Calculated properties

According to RPBE//rev-vdW-DF2, the reaction Ru(dmpd)2* → Ru(dmpd)* + dmpd* on Ru(0001) precovered with 7.5 O per nm² (1.59 nm² cell, dmpd: 2,4-dimethylpentadienyl) (remark: the barrier may be far too high, as the path may not begin at the reactant's lowest pose; the clean surface's value is doubtful; DFT didn't follow the whole path; the saddle is mainly another motion than the bond's breaking; it binds differently on the clean surface) has an energy of the transition state less that on the clean surface, both relative to the gas of 1.46 eV.
At the RPBE//rev-vdW-DF2 level, *CH3CH2I → *CH3CHI + *H on Mo(110) predosed with fluorine to 10.7 atoms nm⁻² (periodic surface cell of 1.12 square nanometres) (remark: the layer has a lower arrangement that the search missed; the layer rearranges into a higher form than its reference, and a lower one may exist; the clean surface's value is doubtful) shows an energy of the transition state less that on the clean surface, both relative to the gas of 1.42 eV.
At the rev-vdW-DF2 level, the reaction Rh(EtCp)(CO)2* + H* → Rh(CO)2* + EtCpH* on Rh(111) precovered with 10.2 H per nm² (1.57 nm² cell, EtCpH: 1-ethylcyclopentadiene) (remark: this method missed its lab check on clean surfaces' barriers; the barrier may be too high, as the path starts above the reactants' lowest state; the clean surface's value is doubtful; the clean surface's cell may differ in width) shows an energy of the transition state less that on the clean surface, both relative to the gas of 1.09 eV.
At the RPBE//rev-vdW-DF2 level, the reaction of adsorbed HCOOH with adsorbed F to give adsorbed HCOO and adsorbed HF on Ir(211) pre-covered with 12.8 F atoms per nm² (periodic surface cell of 1.09 square nanometres) (remark: the layer rearranges into a higher form than its reference, and a lower one may exist; it binds differently on the clean surface; the clean surface's value is doubtful) shows an energy of the transition state less that on the clean surface, both relative to the gas of 2.39 eV.
At the RPBE//rev-vdW-DF2 level, the reaction Ni(tmeda)Cl2* → Ni(CH3N(CH2)CH2CH2N(CH3)CH3)Cl2* + H* on Ni/Si-terminated NiSi(111) precovered with 2.6 N(CH3)2 per nm² (1.54 nm² cell, tmeda: tetramethylethylenediamine) (remark: the barrier may be too low, as DFT didn't follow the whole path; may be bound too weakly, as this method favours another spin; it binds differently on the clean surface) shows an energy of the transition state less that on the clean surface, both relative to the gas of 1.52 eV.